polycrystalline θ-CuAl2 interconnect line with a 1 nm nonconducting liner, trench twice as deep as wide, 295 K, diffuse walls, grain length a third of the conductor's width by r2SCAN + a Boltzmann-Landauer line model (remark: not checked against measurements; some of the line model's inputs missed their lab checks; the grain boundaries' resistance may not be converged) → resistance per length (12 nm wide trench) 1660 Ω/μm
polycrystalline C11b WSi2 interconnect line with a 1 nm nonconducting liner, trench twice as deep as wide, 295 K, diffuse walls, grain length three times the conductor's width by r2SCAN + a Boltzmann-Landauer line model (remark: not checked against measurements; some of the line model's inputs missed their lab checks; the grain boundaries' resistance may depend on the cell; the grain boundaries' resistance may not be converged; another form of a grain boundary would change it) → resistance per length (12 nm wide trench) 4750 Ω/μm
polycrystalline Ir (fcc) line with a 0.5 nm nonconducting liner, trench aspect ratio (depth:width) of 2, 295 K, walls fully diffuse, grain size = linewidth by PBEsol + a Boltzmann-Landauer line model (remark: not checked against measurements; some of the line model's inputs missed their lab checks) → resistance per length (8 nm wide trench) 1510 Ω/μm, resistance per length (10 nm wide trench) 781 Ω/μm, resistance per length (15 nm wide trench) 249 Ω/μm, resistance per length (20 nm wide trench) 116 Ω/μm, resistance per length (50 nm wide trench) 12.2 Ω/μm
polycrystalline Ag (fcc) line with a 1 nm nonconducting liner, trench twice as deep as wide, 295 K, diffuse walls, no grain boundaries by r2SCAN + a Boltzmann-Landauer line model (remark: not checked against measurements; some of the line model's inputs missed their lab checks) → resistance per length (12 nm wide trench) 330 Ω/μm
polycrystalline CsCl-type RhAl line with an insulating liner 1 nm thick, trench twice as deep as wide, 295 K, diffuse walls, grain length three times the conductor's width by r2SCAN + a Boltzmann-Landauer line model (remark: not checked against measurements; some of the line model's inputs missed their lab checks; the grain boundaries' resistance may not be converged) → resistance per length (12 nm wide trench) 1360 Ω/μm
polycrystalline CsCl-type RuAl line with an insulating liner 1 nm thick, trench twice as deep as wide, 295 K, diffuse walls, no grain boundaries by LAK + a Boltzmann-Landauer line model (remark: not checked against measurements; some of the line model's inputs missed their lab checks) → resistance per length (12 nm wide trench) 523 Ω/μm
polycrystalline bcc Mo interconnect line with a 1 nm nonconducting liner, trench aspect ratio (depth:width) of 2, 295 K, walls fully diffuse, grain size = linewidth by PBEsol + a Boltzmann-Landauer line model (remark: not checked against measurements; some of the line model's inputs missed their lab checks; the grain boundaries' resistance may not be converged) → resistance per length (8 nm wide trench) 2980 Ω/μm, resistance per length (10 nm wide trench) 1410 Ω/μm, resistance per length (15 nm wide trench) 404 Ω/μm, resistance per length (20 nm wide trench) 177 Ω/μm, resistance per length (50 nm wide trench) 16.6 Ω/μm, resistance per length (12 nm wide trench) 793 Ω/μm
a polycrystalline CsCl-type IrAl interconnect line with a 1 nm nonconducting liner, trench twice as deep as wide, 295 K, diffuse walls, grain length a third of the conductor's width by r2SCAN + a Boltzmann-Landauer line model (remark: not checked against measurements; some of the line model's inputs missed their lab checks; the functionals differ widely on the bulk resistivity; the grain boundaries' resistance may not be converged) → resistance per length (12 nm wide trench) 11900 Ω/μm
polycrystalline C54 TiSi2 interconnect line with a 2 nm nonconducting liner, trench aspect ratio (depth:width) of 2, 295 K, walls fully diffuse, grain size = linewidth by r2SCAN + a Boltzmann-Landauer line model (remark: not checked against measurements; some of the line model's inputs missed their lab checks) → resistance per length (10 nm wide trench) 5440 Ω/μm, resistance per length (15 nm wide trench) 1210 Ω/μm, resistance per length (20 nm wide trench) 480 Ω/μm, resistance per length (50 nm wide trench) 38.3 Ω/μm
a polycrystalline fluorite NiSi2 interconnect line with a 2 nm nonconducting liner, trench twice as deep as wide, 295 K, diffuse walls, grains as long as the conductor is wide by r2SCAN + a Boltzmann-Landauer line model (remark: not checked against measurements; some of the line model's inputs missed their lab checks; the grain boundaries' resistance may not be converged) → resistance per length (10 nm wide trench) 8600 Ω/μm, resistance per length (15 nm wide trench) 1830 Ω/μm, resistance per length (20 nm wide trench) 696 Ω/μm, resistance per length (50 nm wide trench) 49.1 Ω/μm
polycrystalline Cu (fcc) line with a 1 nm nonconducting liner, trench twice as deep as wide, 295 K, diffuse walls, grain length a third of the conductor's width by PBEsol + a Boltzmann-Landauer line model (remark: not checked against measurements; some of the line model's inputs missed their lab checks; the grain boundaries' resistance may not be converged; the grain boundaries' resistance may depend on the cell) → resistance per length (12 nm wide trench) 511 Ω/μm
polycrystalline fcc Al interconnect line with no liner, trench aspect ratio (depth:width) of 2, 295 K, walls fully diffuse, grain size = linewidth by PBEsol + a Boltzmann-Landauer line model (remark: not checked against measurements; some of the line model's inputs missed their lab checks) → resistance per length (8 nm wide trench) 871 Ω/μm, resistance per length (10 nm wide trench) 469 Ω/μm, resistance per length (15 nm wide trench) 156 Ω/μm, resistance per length (20 nm wide trench) 72.9 Ω/μm, resistance per length (50 nm wide trench) 7.40 Ω/μm
polycrystalline bcc W interconnect line with a 1 nm nonconducting liner, trench twice as deep as wide, 295 K, diffuse walls, grain length three times the conductor's width by PBEsol + a Boltzmann-Landauer line model (remark: not checked against measurements; some of the line model's inputs missed their lab checks) → resistance per length (12 nm wide trench) 662 Ω/μm
a polycrystalline hcp Ru interconnect line with a 1 nm nonconducting liner, trench twice as deep as wide, 295 K, diffuse walls, no grain boundaries by LAK + a Boltzmann-Landauer line model (remark: not checked against measurements; some of the line model's inputs missed their lab checks; the functionals differ widely on the bulk resistivity) → resistance per length (12 nm wide trench) 517 Ω/μm
polycrystalline MnP-type NiSi line with an insulating liner 1 nm thick, trench twice as deep as wide, 295 K, diffuse walls, grain length three times the conductor's width by r2SCAN + a Boltzmann-Landauer line model (remark: not checked against measurements; some of the line model's inputs missed their lab checks; the grain boundaries' resistance may not be converged; the grain boundaries' resistance may depend on the cell) → resistance per length (12 nm wide trench) 1090 Ω/μm
polycrystalline C11b MoSi2 interconnect line with a 1 nm nonconducting liner, trench twice as deep as wide, 295 K, diffuse walls, no grain boundaries by r2SCAN + a Boltzmann-Landauer line model (remark: not checked against measurements; some of the line model's inputs missed their lab checks) → resistance per length (12 nm wide trench) 2590 Ω/μm